First-principles data

gaseous HfCl4, name: hafnium tetrachloride / binary-encounter-Bethe (BEB) theory on Hartree-Fock orbitals with an ωB97M-V threshold (remark: not checked against measurements; Hartree-Fock's electronic state may differ from DFT's) / electron-impact total ionization cross section (TICS) at 100 eV: 14.8 Å² / electron-impact total ionization cross section (TICS) at 200 eV: 11.6 Å² / electron-impact total ionization cross section (TICS) at 500 eV: 6.70 Å² / electron-impact total ionization cross section (TICS) at 1000 eV: 4.04 Å²
gaseous RuF3(NH2), name: amidotrifluororuthenium / binary-encounter-Bethe (BEB) theory on Hartree-Fock orbitals with an ωB97M-V threshold (remark: not checked against measurements; its ionization threshold is unsure; Hartree-Fock's electronic state may differ from DFT's; a ground state's spin is unsure) / electron-impact total ionization cross section (TICS) at 100 eV: 9.08 Å² / electron-impact total ionization cross section (TICS) at 200 eV: 8.29 Å² / electron-impact total ionization cross section (TICS) at 500 eV: 5.45 Å² / electron-impact total ionization cross section (TICS) at 1000 eV: 3.46 Å²